{"formula": "Hf4TeSe3", "sg": "C2", "xc": "optB88-vdW", "remark": "doubtful: it includes the strain energy of another functional's geometry", "mixing energy relative to HfSe and HfTe in the I41md structure [meV per atom]": 39.18}